First-principles data

Q: What does r2SCAN+rVV10 give for Ge3Te2Se [P3m1, no. 156] (600 K)?
A: The cubic anharmonicity of the forces at classical thermal amplitudes as a percentage of the harmonic term is 30, the 100 × τ_4ph⁻¹/τ_total⁻¹ for heat-carrying modes is 19 and the percentage contribution of tunneling to thermal conductivity is 23.

Task: estimate the r2SCAN+rVV10 result for BaLaCuTe3 [Pnma, no. 62] (300 K).
Answer: cubic anharmonicity of the forces at classical thermal amplitudes as a percentage of the harmonic term 22, 100 × τ_4ph⁻¹/τ_total⁻¹ for heat-carrying modes 11 and percentage contribution of tunneling to thermal conductivity 15

Task: estimate the r2SCAN+U result for SrNi(SO4)2 [R-3, no. 148] (300 K).
Answer: cubic anharmonicity of the forces at classical thermal amplitudes as a percentage of the harmonic term 12, 100 × τ_4ph⁻¹/τ_total⁻¹ for heat-carrying modes 14 and percentage contribution of tunneling to thermal conductivity 12

Task: estimate the r²SCAN result for Ag2AuAlF6 [C2/m, no. 12] (300 K).
Answer: cubic anharmonicity of the forces at classical thermal amplitudes as a percentage of the harmonic term 20, 100 × τ_4ph⁻¹/τ_total⁻¹ for heat-carrying modes 26 and percentage contribution of tunneling to thermal conductivity 20

Q: What does r²SCAN give for CuF3 [R-3c] (at 600 K)?
A: The cubic anharmonicity of the forces at classical thermal amplitudes as a percentage of the harmonic term is 27, the 100 × τ_4ph⁻¹/τ_total⁻¹ for heat-carrying modes is 12 and the percentage contribution of tunneling to thermal conductivity is 8.

Q: What does r2SCAN+rVV10 give for Sc3AsTe3 [P63/m, no. 176] (600 K)?
A: The cubic anharmonicity of the forces at classical thermal amplitudes as a percentage of the harmonic term is 27, the 100 × τ_4ph⁻¹/τ_total⁻¹ for heat-carrying modes is 6 and the percentage contribution of tunneling to thermal conductivity is 11.

Q: What does r2SCAN+rVV10 give for Zn5Te4S [Imm2, no. 44] (300 K)?
A: The cubic anharmonicity of the forces at classical thermal amplitudes as a percentage of the harmonic term is 22, the 100 × τ_4ph⁻¹/τ_total⁻¹ for heat-carrying modes is 16 and the percentage contribution of tunneling to thermal conductivity is 1.

Task: estimate the r²SCAN result for gallosilicate sodalite Na4Ga3Si3O12Cl (600 K).
Answer: cubic anharmonicity of the forces at classical thermal amplitudes as a percentage of the harmonic term 22, 100 × τ_4ph⁻¹/τ_total⁻¹ for heat-carrying modes 22 and percentage contribution of tunneling to thermal conductivity 26

Q: What does r²SCAN give for BiRuS [P21/c, no. 14] (600 K)?
A: The cubic anharmonicity of the forces at classical thermal amplitudes as a percentage of the harmonic term is 18, the 100 × τ_4ph⁻¹/τ_total⁻¹ for heat-carrying modes is 4 and the percentage contribution of tunneling to thermal conductivity is 1.

Q: What does r²SCAN give for RbCr3S5 [C2/m, no. 12] (600 K)?
A: The cubic anharmonicity of the forces at classical thermal amplitudes as a percentage of the harmonic term is 23, the 100 × τ_4ph⁻¹/τ_total⁻¹ for heat-carrying modes is 16 and the percentage contribution of tunneling to thermal conductivity is 9.

Q: What does r²SCAN give for Cs2Mo3O9(SeO3) [P63, no. 173] (600 K)?
A: The cubic anharmonicity of the forces at classical thermal amplitudes as a percentage of the harmonic term is 21, the 100 × τ_4ph⁻¹/τ_total⁻¹ for heat-carrying modes is 21 and the percentage contribution of tunneling to thermal conductivity is 54.

Q: What does r2SCAN+rVV10 give for MgHgSe2 [Pmn21, no. 31] (300 K)?
A: The cubic anharmonicity of the forces at classical thermal amplitudes as a percentage of the harmonic term is 26, the 100 × τ_4ph⁻¹/τ_total⁻¹ for heat-carrying modes is 35 and the percentage contribution of tunneling to thermal conductivity is 9.

Q: What does r²SCAN give for Zn8Se7S [F-43m, no. 216] (300 K)?
A: The cubic anharmonicity of the forces at classical thermal amplitudes as a percentage of the harmonic term is 21 and the 100 × τ_4ph⁻¹/τ_total⁻¹ for heat-carrying modes is 13.

Task: estimate the r²SCAN result for Sr2SmSbO6 [P21/c] (at 300 K).
Answer: cubic anharmonicity of the forces at classical thermal amplitudes as a percentage of the harmonic term 14, 100 × τ_4ph⁻¹/τ_total⁻¹ for heat-carrying modes 10 and percentage contribution of tunneling to thermal conductivity 14

Task: estimate the r2SCAN+U result for Cs3Fe2F9 [P63/mmc] (at 300 K).
Answer: cubic anharmonicity of the forces at classical thermal amplitudes as a percentage of the harmonic term 26, 100 × τ_4ph⁻¹/τ_total⁻¹ for heat-carrying modes 18 and percentage contribution of tunneling to thermal conductivity 23

Task: estimate the r²SCAN result for triclinic rubidium niobate (300 K).
Answer: cubic anharmonicity of the forces at classical thermal amplitudes as a percentage of the harmonic term 15, 100 × τ_4ph⁻¹/τ_total⁻¹ for heat-carrying modes 16 and percentage contribution of tunneling to thermal conductivity 39

Q: What does r²SCAN give for Bi2MgHfO6 [R3] (at 300 K)?
A: The cubic anharmonicity of the forces at classical thermal amplitudes as a percentage of the harmonic term is 15, the 100 × τ_4ph⁻¹/τ_total⁻¹ for heat-carrying modes is 14 and the percentage contribution of tunneling to thermal conductivity is 18.

Task: estimate the r2SCAN+rVV10 result for nickel thiogallate (NiGa2S4) [P-3m1, no. 164] (600 K).
Answer: cubic anharmonicity of the forces at classical thermal amplitudes as a percentage of the harmonic term 24, 100 × τ_4ph⁻¹/τ_total⁻¹ for heat-carrying modes 10 and percentage contribution of tunneling to thermal conductivity 1

Task: estimate the r²SCAN result for L12 Cu3Al [Pm-3m, no. 221] (600 K).
Answer: cubic anharmonicity of the forces at classical thermal amplitudes as a percentage of the harmonic term 26, 100 × τ_4ph⁻¹/τ_total⁻¹ for heat-carrying modes 20 and percentage contribution of tunneling to thermal conductivity 6

Q: What does r2SCAN+rVV10 give for niobium oxide trichloride (NbOCl3) [P-421m, no. 113] (300 K)?
A: The cubic anharmonicity of the forces at classical thermal amplitudes as a percentage of the harmonic term is 17, the 100 × τ_4ph⁻¹/τ_total⁻¹ for heat-carrying modes is 24 and the percentage contribution of tunneling to thermal conductivity is 8.

Task: estimate the r2SCAN+rVV10 result for Sr5Bi2Te2S6 [P-3m1, no. 164] (300 K).
Answer: cubic anharmonicity of the forces at classical thermal amplitudes as a percentage of the harmonic term 20, 100 × τ_4ph⁻¹/τ_total⁻¹ for heat-carrying modes 8 and percentage contribution of tunneling to thermal conductivity 6

Task: estimate the r²SCAN result for Sr3InRhO6 [R-3c, no. 167] (300 K).
Answer: cubic anharmonicity of the forces at classical thermal amplitudes as a percentage of the harmonic term 15, 100 × τ_4ph⁻¹/τ_total⁻¹ for heat-carrying modes 4 and percentage contribution of tunneling to thermal conductivity 8

Task: estimate the r2SCAN+U result for GdCrTeO6 [P-31c, no. 163] (300 K).
Answer: cubic anharmonicity of the forces at classical thermal amplitudes as a percentage of the harmonic term 13, 100 × τ_4ph⁻¹/τ_total⁻¹ for heat-carrying modes 4 and percentage contribution of tunneling to thermal conductivity 3

Q: What does r²SCAN give for Zn3Al2SeS5 [R3, no. 146] (600 K)?
A: The cubic anharmonicity of the forces at classical thermal amplitudes as a percentage of the harmonic term is 27, the 100 × τ_4ph⁻¹/τ_total⁻¹ for heat-carrying modes is 17 and the percentage contribution of tunneling to thermal conductivity is 5.

Q: What does r²SCAN give for B-type erbium oxyorthosilicate (300 K)?
A: The cubic anharmonicity of the forces at classical thermal amplitudes as a percentage of the harmonic term is 14, the 100 × τ_4ph⁻¹/τ_total⁻¹ for heat-carrying modes is 8 and the percentage contribution of tunneling to thermal conductivity is 10.

Task: estimate the r²SCAN result for RbLiO [Pnma, no. 62] (300 K).
Answer: cubic anharmonicity of the forces at classical thermal amplitudes as a percentage of the harmonic term 21, 100 × τ_4ph⁻¹/τ_total⁻¹ for heat-carrying modes 19 and percentage contribution of tunneling to thermal conductivity 10

Q: What does r2SCAN+rVV10 give for Sr6SeS5 [C2/m, no. 12] (300 K)?
A: The cubic anharmonicity of the forces at classical thermal amplitudes as a percentage of the harmonic term is 18 and the 100 × τ_4ph⁻¹/τ_total⁻¹ for heat-carrying modes is 7.

Q: What does r2SCAN+rVV10 give for HfSnS3 [Pnma, no. 62] (600 K)?
A: The cubic anharmonicity of the forces at classical thermal amplitudes as a percentage of the harmonic term is 25, the 100 × τ_4ph⁻¹/τ_total⁻¹ for heat-carrying modes is 22 and the percentage contribution of tunneling to thermal conductivity is 18.

Q: What does r2SCAN+rVV10 give for ilmenite-type TiSnO3 [R-3, no. 148] (300 K)?
A: The cubic anharmonicity of the forces at classical thermal amplitudes as a percentage of the harmonic term is 16, the 100 × τ_4ph⁻¹/τ_total⁻¹ for heat-carrying modes is 6 and the percentage contribution of tunneling to thermal conductivity is 3.

Q: What does r²SCAN give for theta-copper dialuminide [I4/mcm, no. 140] (600 K)?
A: The cubic anharmonicity of the forces at classical thermal amplitudes as a percentage of the harmonic term is 30, the 100 × τ_4ph⁻¹/τ_total⁻¹ for heat-carrying modes is 13 and the percentage contribution of tunneling to thermal conductivity is 10.

Q: What does r²SCAN give for Ba3Y2Cu2PtO10 [C2/m] (at 300 K)?
A: The cubic anharmonicity of the forces at classical thermal amplitudes as a percentage of the harmonic term is 16, the 100 × τ_4ph⁻¹/τ_total⁻¹ for heat-carrying modes is 6 and the percentage contribution of tunneling to thermal conductivity is 10.

Task: estimate the r²SCAN result for Sr2GdO4 [Pbam, no. 55] (600 K).
Answer: cubic anharmonicity of the forces at classical thermal amplitudes as a percentage of the harmonic term 29, 100 × τ_4ph⁻¹/τ_total⁻¹ for heat-carrying modes 12 and percentage contribution of tunneling to thermal conductivity 13